First-principles data

Formula & Space group & System & Method & Defect formation energy [eV] \\
\hline
Nb2 O4 Sr1 & Pbcm, orthorhombic & neutral vacant Nb site, μ_Nb at the Nb-rich limit & DFT-r2SCAN & 3.69 \\
Cu2ZnGeTe4 & I-4 & neutral Te vacancy, Te-rich & DFT-HSE06 & 1.80 \\
Sb1 Se1 Zr1 & C2/m, monoclinic & neutral vacant Zr site, μ_Zr at the Zr-rich limit & r²SCAN+rVV10 & 3.25 \\
Ga1 Ni4 Y4 & C2/m, monoclinic & neutral vacant Y site, μ_Y at the Y-rich limit & DFT-r2SCAN & 2.65 \\